When the ligand transfer F* + AlCl(CH3)2 → Cl* + AlF(CH3)2, which hands Cl to a top Zn atom (originally bonded to 5 F; already with 1 Cl in place of as many F) on ZnF2(110) slab (A = 1.65 nm² per surface cell) is calculated with HSE06-D3(BJ)//r²SCAN+rVV10 (remark: not checked against measurements; other bonds change too), the ΔE from separated reactants to adsorbed products, prior to desorption is -1.68 eV.
We ran r²SCAN+rVV10//rev-vdW-DF2 on the reaction Al(EtCp)(CH3)2* → Al(EtCp)(CH3)* + CH3* on Al-terminated Ni2Al3(10-11) (remark: this method puts whole depositions too far uphill; an adsorbate's ring lies on the surface, and has nearly left its metal) and found that its ΔrE for separately adsorbed species is -0.11 eV.
We ran rev-vdW-DF2 on CH2NH2* → CHNH2* + H* on Al/Cu-terminated θ-CuAl2(101) (remark: not checked against measurements) and found that its ΔrE for separately adsorbed species is 0.53 eV.
When the reaction Co(tmeda)Cl2* + AlH3* → Co(tmeda)Cl* + AlH3Cl* on Co(0001) (tmeda: tetramethylethylenediamine) is calculated with rev-vdW-DF2 (remark: this method puts whole depositions too far uphill; a bond is so stretched that an adsorbate may be little more than its pieces; a pose with a barely broken bond is lower), the ΔrE for separately adsorbed species is -0.81 eV.
When the reaction CH3CH2OH* → CH3CH2O* + H* on Pt(111) is calculated with optB88-vdW//rev-vdW-DF2 (remark: not checked against measurements), the ΔrE for separately adsorbed species is 0.54 eV.
When the reaction CH3OH* → CH2OH* + H* on Mo(110) precovered with 7.1 CO per nm² (1.12 nm² cell) is calculated with rev-vdW-DF2 (remark: not checked against measurements), the ΔrE for separately adsorbed species is 0.04 eV.
When the reaction MoO2Br* → MoO2* + Br* on Si-terminated Mo5Si3(110) is calculated with r²SCAN+rVV10//rev-vdW-DF2 (remark: this method puts whole depositions too far uphill), the ΔrE for separately adsorbed species is 0.11 eV.
When the reaction Si-O + H2S → Si-SH + H-O of one molecule with one Si-O bond in H-free a-SiO_xC_y with 9 at.% C (cell composition Si42C10O64) (mean from a sample of 3 typical bonds) is calculated with r²SCAN on r²SCAN+rVV10 geometries (remark: the same calculation in r2SCAN+rVV10 missed its lab check on reaction energies; the glass is a bond-switching model), the reaction energy ΔE referenced to the isolated molecule and the bare glass, negative if favorable is 1.88 eV.
We ran r²SCAN+rVV10//rev-vdW-DF2 on the reaction Mo(cyclo[CCHCHCHCHCH])(C6H6)* → Mo(C6H6)* + cyclo[CCHCHCHCHCH]* on Mo/Si-terminated tetragonal MoSi2(110) (remark: this method puts whole depositions too far uphill) and found that its ΔrE for separately adsorbed species is -0.02 eV.
We ran rev-vdW-DF2 on cyclo[C(CH2CH2)CHCHCHCH](ads) + O(ads) → cyclo[C(CH2CH)CHCHCHCH](ads) + OH(ads) on Ir(100) (remark: not checked against measurements) and found that its ΔrE for separately adsorbed species is -0.52 eV.
We ran HSE06-D3(BJ)//r²SCAN+rVV10 on the reaction O-H* + TaCl5 → O-TaCl4* + HCl (first ligand exchange) on hydroxyl-terminated hexagonal La2O3(0001) with a surface OH density of 10.0 nm⁻² (lateral cell area of 1.20 nm²) (remark: not checked against measurements) and found that its E_rxn (separated products vs. separated reactants) is -2.60 eV, its energy of the adsorbed products relative to the separated reactants, before desorption is -2.96 eV and its product desorption energy is 0.37 eV.
We ran rev-vdW-DF2 on the reaction Ta(NH3)Cp(CO)4* → Ta(NH3)Cp(CO)3* + CO* on N-terminated ε-TaN(10-11) (remark: this method puts whole depositions too far uphill) and found that its ΔrE for separately adsorbed species is -2.01 eV.
When the reaction Si-N + H2S → Si-SH + H-N of one molecule with one Si-N bond in amorphous phase of Si2N2O (for one typical Si–N bond of length 1.75 Å, Si bound to 1 O and 3 N, departing N bound to 3 Si, Si–N–Si angles of 87° and 134° to this bond) is calculated with r²SCAN+rVV10 (remark: this method missed its lab check on reaction energies; a learned potential made the glass; the attacked bond doesn't fully break), the reaction energy ΔE referenced to the isolated molecule and the bare glass, negative if favorable is 2.68 eV.
When the reaction In-O + HCl → In-Cl + H-O of one molecule with one In-O bond in amorphous phase of InGaZnO4 (typical In–O bond of 2.09 Å, with 5 O around the attacked In and 1 Ga, 1 Zn and 1 In on the leaving O, at angles of 102° and 137° to the bond) is calculated with r²SCAN+rVV10 (remark: this method missed its lab check on reaction energies; a learned potential made the glass; other bonds change too; the search is unsure in glasses with a metal; the molecule falls apart with no barrier; the attacked bond doesn't fully break), the reaction energy ΔE referenced to the isolated molecule and the bare glass, negative if favorable is 0.84 eV.
We ran optB88-vdW//rev-vdW-DF2 on the reaction Zr(N(CH3)2)2* → Zr(CH3NCH2)(N(CH3)2)* + H* on Al-terminated D023-ZrAl3(110) (remark: this method puts whole depositions too far uphill) and found that its ΔrE for separately adsorbed species is 0.04 eV.
When the reaction Ga-O + HBr → Ga-Br + H-O of one molecule with one Ga-O bond in amorphous Ga2O3 (at one 2.01 Å bond picked as typical, with the attacked Ga bonded to 6 O, and the leaving O to 3 Ga at angles of 107° and 131° to the bond) is calculated with rev-vdW-DF2 on r²SCAN+rVV10 geometries (remark: the same calculation in r2SCAN+rVV10 missed its lab check on reaction energies; a learned potential made the glass; other bonds change too; the search is unsure in glasses with a metal; the molecule falls apart with no barrier), the reaction energy ΔE referenced to the isolated molecule and the bare glass, negative if favorable is 1.46 eV.
We ran RPBE//rev-vdW-DF2 on dissociation of adsorbed SiH3Cl into SiH3* and Cl* on Si-terminated NbSi2(10-12) bearing 7.8 CH3 per nm² (lateral cell area: 1.53 nm²) (remark: not checked against measurements; the surface itself rearranges; the layer rearranges into a higher form than its reference, and a lower one may exist; may include a further rebuilding of the surface) and found that its ΔrE for separately adsorbed species is -0.23 eV.
When the reaction Si-O + H2S → Si-SH + H-O of one molecule with one Si-O bond in organosilicate glass (SiCOH) with 25% of its bridges as Si-CH2-Si (Si32C16O48H32 model) (lowest located in a site search for this bond type) is calculated with r²SCAN on r²SCAN+rVV10 geometries (remark: the same calculation in r2SCAN+rVV10 missed its lab check on reaction energies; the glass is a bond-switching model), the reaction energy ΔE referenced to the isolated molecule and the bare glass, negative if favorable is 0.61 eV.
We ran rev-vdW-DF2 on the elementary step CH2C(C)C(C)CH2* → CH2C(C)CC* + CH2* on RuAl(110) with mixed Al/Ru termination (remark: not checked against measurements) and found that its ΔrE for separately adsorbed species is 0.47 eV.
When the etch step (*N)SiF3 + H2S(g) → *NH + SiF3(SH)(g) (H2S breaking the last Si-N back bond; once the site has reacted with 2 HF; the site also has a dative bond) on (0001) face of beta-Si3N4 carrying 6.0 NH2 and 6.0 NH groups per square nanometer (1.50 nm² slab model) is calculated with r²SCAN+rVV10 (remark: not checked against measurements; other bonds change too; the reference surface relaxed to a lower form), the energy of reaction for infinitely separated reactants and products is 0.39 eV, the reaction energy before product desorption (relative to isolated reactants) is -0.44 eV and the desorption energy of the gas-phase product is 0.83 eV.
We ran optB88-vdW//rev-vdW-DF2 on the bond-breaking step NH3* → NH2* + H* on chlorine-precovered rhodium (211), 5.6 Cl nm⁻² (lateral cell area: 1.07 nm²) (remark: not checked against measurements) and found that its ΔrE for separately adsorbed species is 0.69 eV.
We ran rev-vdW-DF2 on r²SCAN+rVV10 geometries on the reaction P-O + HBr → P-Br + H-O of one molecule with one P-O bond in borophosphosilicate glass (Si28B6P4O75, B:P:Si = 3:2:14) (one typical bond, r(P–O) = 1.58 Å, CN(attacked P) = 4 O, CN(leaving O) = 1 B + 1 P, θ at O = 140° relative to the bond) (remark: the same calculation in r2SCAN+rVV10 missed its lab check on reaction energies; the glass is a bond-switching model; other bonds change too) and found that its reaction energy ΔE referenced to the isolated molecule and the bare glass, negative if favorable is 0.59 eV.
We ran r²SCAN+rVV10//rev-vdW-DF2 on the reaction CH3CH2OH* → CH3CHOH* + H* on Ru(0001) precovered with 2.9 PF3 per nm² (1.02 nm² cell) (remark: not checked against measurements) and found that its ΔrE for separately adsorbed species is -0.11 eV.
When the reaction HCl(g) → Cl* + H* (dissociative adsorption; Cl goes to the Al rest atom and H to the Al adatom) at an adatom and the nearest rest atom (bare Al and bare Al) on clean AlN(0001) surface with aluminum adatoms in a (2×2) arrangement (lateral cell area of 1.00 nm²) is calculated with rev-vdW-DF2//r²SCAN+rVV10 (remark: not checked against measurements), the E_rxn (product vs. separated reactants) is -2.87 eV.
We ran HSE06-D3(BJ)//r²SCAN+rVV10 on the reaction CH3* + H* → CH4(g) (recombinative desorption) at facing atoms of two dimer rows (Ge-CH3 and Ge-H) on Ge(001)-(2×1) with no spectator adsorbates around the reaction site (lateral cell area of 2.56 nm²) (remark: not checked against measurements) and found that its reaction energy to the separated products is 0.44 eV, its surface reaction energy excluding product desorption is 0.23 eV and its product desorption energy is 0.22 eV.
When the reaction NH* → N* + H* (decomposition of an adsorbed fragment; the group's H moves to a surface Ge atom that is bonded to its site) bridging neighbouring atoms of two dimers in one row (Si and Si) on otherwise clean Si0.5Ge0.5(001)-2×1, strained to the lattice of Si (−2.0%) (2.36 nm² cell) is calculated with rev-vdW-DF2//r²SCAN+rVV10 (remark: not checked against measurements; one random arrangement of the alloy; the surface rearranged as it relaxed), the reaction energy, E(products) − E(reactants) is 0.77 eV and the ΔEr to the product at the lowest-energy site found is 0.47 eV.
We ran RPBE//r²SCAN+rVV10 on the reaction Co(C5H5)(CO)* → Co(C5H5)* + CO* (further dissociation; following CoCp(CO)2 → Co(C5H5)(CO)* + CO*; the grafted Co is bonded to four Ta of the surface) on bare Ta(110) facet (lateral cell area of 1.23 nm²) (remark: not checked against measurements) and found that its reaction energy, E(products) − E(reactants) is -0.19 eV.
We ran rev-vdW-DF2 on Si3H8* ⟶ SiH3SiH2* + SiH3* on Ni/Si-terminated NiSi(111) with a CO areal density of 8.6 per nm² (lateral cell area: 1.16 nm²) (remark: not checked against measurements; the surface itself rearranges; the layer rearranges into a higher form than its reference, and a lower one may exist) and found that its ΔrE for separately adsorbed species is 0.12 eV.
We ran rev-vdW-DF2 on the reaction SiBr2I2* → SiBr2I* + I* on Si-terminated ZrSi2(021) (axes c < a < b) (remark: not checked against measurements) and found that its ΔrE for separately adsorbed species is -1.81 eV.
We ran r²SCAN+rVV10//rev-vdW-DF2 on the reaction Ni(CH3CH(CH3)NCHCHNC(CH3)CH3)(iPr-dad)* → Ni(iPr-dad)* + CH3CH(CH3)NCHCHNC(CH3)CH3* on Ni(111) (iPr-dad: 1,4-diisopropyl-1,4-diazabutadiene) (remark: this method puts whole depositions too far uphill; its magnetic state may differ from rev-vdW-DF2's; close to its periodic image, so may depend on the cell's size) and found that its ΔrE for separately adsorbed species is 0.11 eV.
We ran RPBE//r²SCAN+rVV10 on the reaction NH2* → NH* + H* (decomposition of an adsorbed fragment; the group's H moves to a surface Si atom that is bonded to its site) at the two atoms of one dimer (Si-NH2 and bare Si) on 3C-SiC(001)-2x1, H-covered except at the site (lateral cell area of 1.52 nm²) (remark: not checked against measurements; other bonds change too; the reference surface relaxed to a lower form) and found that its reaction energy, E(products) − E(reactants) is 1.86 eV.
When SiCl2F* dissociation to SiCl2* + F* on the Ti5Si3(0001) surface exposing both Si and Ti is calculated with RPBE//rev-vdW-DF2 (remark: not checked against measurements; the program warned about an electronic state), the ΔrE for separately adsorbed species is -0.92 eV.